DFT results

ZrNi3 [R-3m] by PBE -> density 8.41 g/cm³, energy above competing phases 10 meV/atom, cohesive energy 5.59 eV/atom, states at Fermi level 0.33 per eV per atom [experiment: ZrNi3 (P63/mmc): density = 8.3 g/cm³]
MnOF2 [C2/c] by r²SCAN+U -> density 4.09 g/cm³, states at Fermi level 0.036 per eV per atom
sodium niobium oxide [R3c] by PBE -> density 4.40 g/cm³, energy above competing phases 12 meV/atom, cohesive energy 5.99 eV/atom [experiment: NaNbO3 (natroniobite): density = 4.4 g/cm³ (natural mineral)]
BaIr [Cmcm], without spin polarization by r²SCAN -> density 8.84 g/cm³, cohesive energy 4.87 eV/atom, states at Fermi level 0.48 per eV per atom
Ba<sub>2</sub>SrTeO<sub>6</sub> [R-3] by r²SCAN -> density 6.12 g/cm³, energy above competing phases -45 meV/atom, cohesive energy 5.08 eV/atom
LuMg<sub>3</sub> [R3m] by r²SCAN -> density 4.23 g/cm³, energy above competing phases 20 meV/atom, cohesive energy 2.38 eV/atom, states at Fermi level 0.68 per eV per atom
BaBe<sub>5</sub>P<sub>4</sub> [I-4m2] by r²SCAN -> density 3.27 g/cm³, cohesive energy 4.04 eV/atom
NiSO<sub>4</sub>·H<sub>2</sub>O [C2/c] by PBE -> density 3.21 g/cm³, energy above competing phases -30 meV/atom, cohesive energy 4.22 eV/atom [experiment: density = 3.357 g/cm³ (monoclinic, 293 K, X-ray density, powder X-ray diffraction)]
Ac2NiMnO6 [P-3m1] by r²SCAN+U -> density 9.01 g/cm³, energy above competing phases 32 meV/atom
SrPtSn<sub>2</sub>Sb [I4mm] by r²SCAN -> density 7.99 g/cm³, energy above competing phases 64 meV/atom, cohesive energy 3.98 eV/atom, states at Fermi level 0.19 per eV per atom
BaPN<sub>2</sub>I [C222<sub>1</sub>] by r²SCAN+rVV10 -> density 5.24 g/cm³, cohesive energy 4.51 eV/atom
CdMn<sub>3</sub>O<sub>4</sub> [R-3m] by r²SCAN+U -> density 6.17 g/cm³, energy above competing phases 12 meV/atom
LiNbO2 [P63/mmc] by r²SCAN+D4 -> density 5.79 g/cm³, energy above competing phases -121 meV/atom
CrNbOF<sub>5</sub> [P1] by r²SCAN+U -> density 3.48 g/cm³, energy above competing phases 17 meV/atom
AgSbTe2 [R-3m] by HSE06 -> density 7.11 g/cm³, energy above competing phases 28 meV/atom [experiment: AgSbTe2 (Fm-3m): density = 7.12 g/cm³ (composition possibly Ag19Sb29Te52)]
ABW-type CsFeSiO<sub>4</sub> by r²SCAN+U -> density 3.83 g/cm³, energy above competing phases -30 meV/atom
BaTiF<sub>5</sub> [Imma] by r²SCAN -> density 4.23 g/cm³, energy above competing phases 59 meV/atom, cohesive energy 5.41 eV/atom
Li<sub>5</sub>Sr<sub>2</sub>Ni<sub>2</sub>N<sub>4</sub> [I4/mmm] by PBE -> density 3.08 g/cm³, energy above competing phases 25 meV/atom, cohesive energy 3.66 eV/atom, states at Fermi level 0.25 per eV per atom
Ca<sub>2</sub>Sc<sub>2</sub>CSb<sub>2</sub> [I4/mmm] by r²SCAN+rVV10 -> density 4.34 g/cm³, cohesive energy 4.87 eV/atom, states at Fermi level 0.023 per eV per atom
NdScSi [I4/mmm] by PBE -> density 4.92 g/cm³, energy above competing phases 9 meV/atom, states at Fermi level 0.90 per eV per atom
CrNb<sub>3</sub>Se<sub>6</sub> [P6<sub>3</sub>22] by PBE -> density 6.60 g/cm³, energy above competing phases -49 meV/atom, cohesive energy 4.93 eV/atom, states at Fermi level 0.26 per eV per atom
Hf<sub>3</sub>Se<sub>2</sub>S<sub>4</sub> [P3m1] by r²SCAN+rVV10 -> density 6.51 g/cm³, energy above competing phases 3 meV/atom, cohesive energy 5.91 eV/atom
Li<sub>4</sub>OsO<sub>5</sub> [C2/c] by r²SCAN -> density 5.79 g/cm³, cohesive energy 4.69 eV/atom
Mn<sub>2</sub>OSe [P4/mmm] by r²SCAN+rVV10 -> density 5.46 g/cm³, energy above competing phases 76 meV/atom, cohesive energy 4.47 eV/atom